Computed values

1. orthorhombic Ca2BiInS5 (Cmc21): vdW-DF-cx (remark: doubtful: it includes the strain energy of another functional's geometry) formation energy -1.3 eV/atom